DFT results

MoSeS (space group Pm) by GFN1-xTB (tight binding) (remark: doubtful: it relaxed to a cell whose proportions differ from the given one's by over 8%) -> energy of mixing ΔE<sub>mix</sub> (reference states: MoS<sub>2</sub> and MoSe<sub>2</sub>, both in space group R3m) -21.05 meV/atom